| compound | case | method | remark | result |
|---|---|---|---|---|
| clean (111) surface of iridium | N atom (bonded to 2 C and Al) of intact adsorbed Al(NMe2)3, surface coverage 0.98 nm⁻² | RPBE ΔSCF on r²SCAN+rVV10 geometries | not checked against measurements | core-level N 1s binding-energy shift (relative to N bonded to 2 C and Al in gaseous Al(NMe2)3, after adding the adsorbate-free surface's work function) -0.91 eV |
| adsorbate-free (100) surface of Si<sub>0.5</sub>Ge<sub>0.5</sub> with p(2×2)-ordered tilted dimers | N atom (bonded to 2 H and N, and to Si of the surface) of intact adsorbed N2H4, surface coverage 0.82 nm⁻² | r²SCAN ΔSCF on r²SCAN+rVV10 geometries | not checked against measurements; one random arrangement of the alloy | ΔE<sub>B</sub>(N 1s) relative to N coordinated by 2 H and one N in N<sub>2</sub>H<sub>4</sub> gas 1.03 eV; N 1s BE shift due to initial-state effects (ref. N bound to 2 H and N in N<sub>2</sub>H<sub>4</sub> vapour) 3.95 eV; relaxation contribution to the N 1s chemical shift, referenced to nitrogen bonded to 2 H and one N in the free N<sub>2</sub>H<sub>4</sub> molecule -2.92 eV |